At the LAK on r2SCAN geometries level, an O atom (bonded to 1 In and 2 Ga; 1.80 Å from the defect) at an O vacancy holding one H (charge -1; as H on metal; the missing O was bonded to 2 In and 1 Ga; nearest metals Ga at 1.6 Å, In at 2.1 Å, In at 2.7 Å, Ga at 3.5 Å and Ga at 3.6 Å) in amorphous InGaZnO4 cooled from the melt at 270 K/ps (remark: such values missed their lab check; a learned potential made the glass; it may ionize in a larger cell; metals trap two of the electrons, and in HSE06 such forms are almost never as stable as charge +1) shows a C_Q(¹⁷O) of -4.36 MHz.